When Pb6Sn6S8TeSe3 in Cm is calculated with HSE06 (remark: doubtful: it includes the strain energy of another functional's geometry), the Pb3Sn3S4Se2–Pb3Sn3S4Te2 mixing energy (P3m1 endmembers as reference) is 3.311 meV atom⁻¹.